Computed values

DFT-HSE06 run on CaₓSr₁₋ₓO (x = 0.108) (Fm3̄m, no. 225), chemically disordered alloy finished: computed E_gap = 4.8 eV
DFT-HSE06 run on ZnₓCd₁₋ₓS (x = 0.891) (F4̄3m, no. 216), chemically disordered alloy finished: computed E_gap = 3.2 eV
DFT-HSE06 run on Sb₂S₀.₇₅Se₂.₂₅ (Pnma, no. 62), chemically disordered alloy finished: computed E_gap = 1.6 eV
DFT-HSE06 run on (GdₓLa₁₋ₓ)₂CuO₄ (x = 0.375) (I4/mmm, no. 139), chemically disordered alloy finished: computed E_gap = 2.3 eV
DFT-HSE06 run on InAs0.622Sb0.378 (F-43m), random alloy finished: computed E_gap = 0.2 eV
DFT-HSE06 run on (LuₓHo₁₋ₓ)₂Ge₂O₇ (x = 0.25) (P4₁2₁2, no. 92), chemically disordered alloy (remark: 4f levels left out) finished: computed E_gap = 5.7 eV
DFT-HSE06 run on Ca4Ir0.25Pt0.75O6 (R-3c), random alloy finished: computed E_gap = 1.6 eV
DFT-HSE06 run on HgSe₁₋ₓTeₓ (x = 0.762) (P3₂21, no. 154), chemically disordered alloy finished: computed E_gap = 1.1 eV
DFT-HSE06 run on Ge(Se₁₋ₓSₓ)₂ (x = 0.75) (Fdd2, no. 43), chemically disordered alloy finished: computed E_gap = 3.0 eV
DFT-HSE06 run on ZnSn(Sb₁₋ₓAsₓ)₂ (x = 0.375) (I4̄2d, no. 122), chemically disordered alloy finished: computed E_gap = 0.3 eV
DFT-HSE06 run on Gd0.125Bi0.875VO4 (I41/amd), random alloy finished: computed E_gap = 3.9 eV
r2SCAN+rVV10 run on In₂Zn₃Cl₈ (C2/m, no. 12) finished: computed E_gap = 3.6 eV
DFT-HSE06 run on CuAl0.375Ga0.625S2 (I-42d), random alloy finished: computed E_gap = 2.5 eV
DFT-HSE06 run on Y1.75Gd0.25O3 (Ia-3), random alloy finished: computed E_gap = 5.6 eV
DFT-HSE06 run on (AgₓCu₁₋ₓ)₂ZnSiS₄ (x = 0.75) (Pc, no. 7), chemically disordered alloy finished: computed E_gap = 2.9 eV
DFT-HSE06 run on YₓGd₁₋ₓTiO₃ (x = 0.875) (Pnma, no. 62), chemically disordered alloy finished: computed E_gap = 2.1 eV